First-principles data

When the Σ57 (227)[1-10] symmetric tilt grain boundary in fcc Rh is calculated with RPBE (remark: not checked against measurements; the cut leaves faces that lie above the crystal's plain ones), the work of separation is 3.73 J m⁻². When the reaction GeH4(g) → GeH3* + H* (dissociative adsorption) at two neighbouring atoms of a step's edge (bare Si and bare Si) on otherwise H-terminated 4H-SiC(000-1) with bilayer steps (surface supercell of 2.62 nm²) is calculated with ωB97M-V//r2SCAN+rVV10 (remark: r2SCAN+rVV10 missed its lab check on barriers; a barrierless path may exist; a spin crossing wasn't calculated; a structure isn't fully relaxed; its electronic state is in doubt), the energy barrier measured from the adsorbed state is 0.11 eV, the E$_{TS}$ relative to separated reactants is -0.16 eV and the effective energy barrier (largest climb from any state to any later state on the path) is 0.11 eV. We ran r2SCAN with semicore states on an O atom (bonded to 4 Zn at 1.84 to 2.08 Å) in InGaZnO$_4$ (amorphous, low density, 4.75 g/cm³) (defect-free quenched configuration #3) (remark: such values missed their lab check; a learned potential made the glass) and found that its ¹⁷O NMR quadrupolar coupling parameter C_Q is 2.38 MHz. When the reaction BH2* + H* → BH* + H2(g) (elimination from an adsorbed fragment; the group's H leaves with the other site's H, and its B atom bonds to that site) at two bonded surface atoms (Si-BH2 and Si-H) on otherwise H-covered Si(110) (1.25 nm² cell) is calculated with r2SCAN+rVV10, the final-state B–Si bond length (new bond) is 1.97 Å. When a free pair of neutral cadmium and iridium atoms (CM-frame energies, classical scattering off the repulsive wall of the lowest electronic state found) is calculated with scalar-relativistic CCSD(T) (remark: not checked against measurements), the MTCS at 100 eV is 5.51 Å² and the MTCS at 300 eV is 3.59 Å². We ran HSE06 on B19 WIr (r2SCAN-relaxed structure, b < a < c) and found that its average carrier speed at the Fermi level is 7.85 ×10⁵ m/s. When tetrakis(dimethylamido)titanium adsorbed on a full inhibitor layer of acetic acid (bound by AcOH → C2H3O2* + ½ H2; 7.6 per nm²), less one molecule per cell, on clean Ru(0001) (supercell area of 1.57 nm²) is calculated with r2SCAN+rVV10 (remark: not checked against measurements), the adsorption energy of the intact molecule, negative when bound is -0.58 eV. We ran HSE06 on r2SCAN geometries on rhombohedral InGaZnO$_4$ (R3m) with W substituting for 11.1% of the Ga (1.4×10²¹ dopants per cm³) (periodically doped crystal, Ga and Zn segregated by layer, neutral dopants in a C$_s$ configuration, cell held at the pristine r2SCAN size and shape, no spin-orbit interaction) (remark: this method missed its lab check; another form is close in energy, and other methods may prefer it) and found that its computed change in E$_g$ with doping (host-like valence edge to host-like conduction edge) is -0.064 eV. We ran PBEsol on HSE06 geometries on a Li interstitial defect in low quartz (silica) (charge 0, spin 1/2, about C1 symmetry, nucleus: O with 2 Si at 1.61 to 1.75 Å and 1 Li at 1.86 Å, 1.75 Å from the atom with the most spin) (remark: this charge is never the stable one; its structure isn't quite that of the measured centre) and found that its ¹⁷O A$_{iso}$ is -16.7 MHz, its ¹⁷O anisotropic HFCC A$_{aniso}$ (A∥ = A$_{iso}$ + 2A_aniso) is -1.00 MHz, its quadrupolar coupling constant χ of oxygen-17 is -4.98 MHz and its spin-up minus spin-down electron count in the atom's Voronoi cell is 0.009 electrons. When polar orthorhombic (Pca21) ZrO$_2$ with Ti on 6.25% of the cation sites ((111)-oriented film at -1% epitaxial strain, biaxial, one Zr$_{30}$Ti$_2$O$_{64}$ special quasirandom structure, uniform switching through the t-phase) is calculated with HSE06 on r2SCAN+rVV10 geometries, the computed E$_g$ (at the transition state) is 4.87 eV. When a free-standing [111] NW (diameter 0.93 nm) of cubic platinum (Fm-3m) (31 atoms per period) is calculated with RPBE on rescaled PBEsol geometries, the Fermi-level DOS per atom is 2.63 states/(eV atom). We ran PBEsol on rescaled r2SCAN geometries on Cl bound to a monovacancy in cubic tantalum (Im-3m) (nearest neighbors of Cl: 5 Ta) (remark: not checked against measurements) and found that its interstitial Cl–vacancy binding energy without zero-point correction (positive = attractive) is 3.34 eV and its trapping energy of interstitial chlorine at the vacancy (positive if trapping is favourable, including r2SCAN zero-point energy) is 3.37 eV. We ran r²SCAN on a Si vacancy in orthorhombic iridium monosilicide (Pnma) (remark: this method missed its lab check on diffusion in compounds; the perfect crystal would probably distort at 0 K; the crystal distorts easily, so it may depend on the cell) and found that its E$_m$ along b is 1.18 eV. We ran transition-state theory on ωB97M(2)//PBE0-D3(BJ) on the gas-phase reaction ReO3(OiPr) → ReO3(OH) + propene (remark: not checked against measurements) and found that its log10 of the high-pressure-limit rate constant in s⁻¹ at 200 °C is -6.9, its log10 of the high-pressure-limit rate constant in s⁻¹ at 300 °C is -3.3 and its log10 of the high-pressure-limit rate constant in s⁻¹ at 400 °C is -0.7. We ran LC-ωPBE-D3(BJ)/SMD//B3LYP-D4 with no outer waters and a literature proton hydration energy on the aqueous half-reaction [MoOCl(OH)2(H2O)2] + e⁻ ⇌ [MoCl(OH)4(H2O)]⁻ (remark: the same calculation in ωB97M-V/SMD missed its lab check; the method's mean absolute error on like measurements is 0.44 V) and found that its E° vs SHE is -0.50 V. We ran r2SCAN + a Boltzmann size-effect model on γ-TiCu (P4/nmm) (single-crystalline, (110) top surface, in-plane current with I ⟂ [1-10], specularity parameter p = 0 at all surfaces) (remark: not checked against measurements; its bulk resistivity comes from a calculation that missed its lab check) and found that its resistivity at 295 K for a film thickness of 5 nm is 41.5 μΩ cm, its resistivity at 295 K for a film thickness of 10 nm is 33.8 μΩ cm and its resistivity at 295 K for a film thickness of 20 nm is 29.8 μΩ cm. We ran harmonic transition-state theory on RPBE//rev-vdW-DF2 on the reaction TiCpCl3* → TiCl3* + (Cp)* on Si-terminated C54-TiSi2(111) (remark: DFT didn't follow the whole path; the reactant is unbound in this method, so this means little) and found that its log10 of the forward rate coefficient in s⁻¹ at 200 °C is -6.0, its log10 of the forward rate coefficient in s⁻¹ at 300 °C is -2.9 and its log10 of the forward rate coefficient in s⁻¹ at 400 °C is -0.7. When vanadium (V, which isn't a vacancy) on Hf's site in monoclinic HfO2 (P21/c) (net spin 1 μB at charge 0 and 2 μB at charge -1) is calculated with DD-r2SCAN (remark: the host also self-traps holes; from an extrapolated curve; such barriers missed their lab check, and real ones can be far lower), the ΔE$_b$ for hole capture, q = -1 (classical, from potential energy curves along the configuration coordinate) is 0.64 eV. We ran RPBE-D3//r2SCAN+rVV10 on EtOH adsorbed on fluorinated rutile SnO2(110), with 4.7 terminal F and 4.7 bridging F per nm² (coverage 0.78 per nm², intact) (remark: not checked against measurements; depends on the slab's thickness) and found that its adsorption energy, defined as E(adsorbate/surface) − E(surface) − E(free adsorbate) is -0.52 eV. When the gas-phase dissociative electron attachment e⁻ + tmeda → CH3NCH2CH2N(CH3)2⁻ + CH3 (parent molecule: tetramethylethylenediamine) is calculated with r2SCAN-D4//ωB97X-D3(BJ) (remark: not checked against measurements), the E$_{th}$ (thermochemical, 0 K) is 2.22 eV. When rutile TiO2 with 2 Ga for Ti and 2 Sb for Ti in 8 formula units (lowest arrangement found, stress-free, space group Cmmm, the ideal rutile cell's axes a ≤ b) is calculated with LDA (remark: the same calculation in PBEsol on the r2SCAN+rVV10 structure missed its lab check), the aa component of the electronic dielectric tensor is 5.37, the electronic dielectric constant ε$_∞$ along b is 5.37 and the ε$_∞$ along c is 6.51. When a free-standing (001) film of 8 cation layers cut from non-polar orthorhombic (Pbcn) Hf0.5Zr0.5O2 (indexed on a 5.0 × 5.7 × 5.2 Å cell, Hf and Zr in alternate planes, bare) is calculated with r2SCAN+rVV10 (remark: this method missed its lab check), the bulk-referenced out-of-plane strain between cation planes 1 and 2 (labeled from the surface, two-face average) is -1.4 %, the bulk-referenced out-of-plane strain between cation planes 2 and 3 (labeled from the surface, two-face average) is 1.2 %, the bulk-referenced out-of-plane strain between cation planes 3 and 4 (labeled from the surface, two-face average) is -0.7 % and the bulk-referenced out-of-plane strain between cation planes 4 and 5 (labeled from the surface, two-face average) is 0.6 %. When the H-O pair (H$_{i}$–O$_{N}$) in hexagonal gallium nitride (charge 0, Cs symmetry, local vibrational mode: the highest of 4) is calculated with r²SCAN, the wave number within the harmonic approximation is 1801 cm^-1 and the harmonic wavenumber with deuterium substituted for the hydrogen atom of the defect is 1288 cm^-1. We ran optB88-vdW//rev-vdW-DF2 on the reaction Hf(CH3)2(Cp)* → Hf(CH3)(Cp)* + CH3* on Si-terminated HfSi(210) (axes b < c < a) (remark: the same calculation in rev-vdW-DF2 missed its lab check) and found that its activation barrier relative to the adsorbed reactant is 0.81 eV.